Computed values

Formula & Theory & Remark & Site-exchange rate per path with a top-layer atom, 25 °C [s⁻¹] & Site-exchange rate per path with a top-layer atom, 100 °C [s⁻¹] & Site-exchange rate per path with a top-layer atom, 250 °C [s⁻¹] & Site-exchange rate per path with a top-layer atom, 400 °C [s⁻¹] \\
\hline
isolated Ru adatom on Cu(111) with 25% Ag in the top layer & transition-state theory on RPBE with r2SCAN+rVV10's prefactor & not checked against measurements; the added element's arrangement is assumed; the prefactor is assumed, and may be tenfold off & 0.36 & 140 & 130000 & 5.5e+06 \\
isolated W adatom on a pseudomorphic Pd monolayer on Ru(0001) & transition-state theory on RPBE with r2SCAN+rVV10's prefactor & not checked against measurements; functionals disagree on its spin; the added element's arrangement is assumed; the prefactor is assumed, and may be tenfold off & 9900 & 460000 & 3.6e+07 & 4.1e+08 \\
isolated Ru adatom on a pseudomorphic Pd monolayer on Mo(110) & transition-state theory on r2SCAN+rVV10 & not checked against measurements; the added element's arrangement is assumed; the prefactor is assumed, and may be tenfold off & 0.00016 & 0.30 & 1600 & 180000 \\
a single Ru adatom on W(110) with Sn in a quarter of its top layer & transition-state theory on PBEsol with r2SCAN+rVV10's prefactor & not checked against measurements; the added element's arrangement is assumed; the prefactor is assumed, and may be tenfold off & 9.8e-19 & 1.1e-12 & 9e-06 & 0.060 \\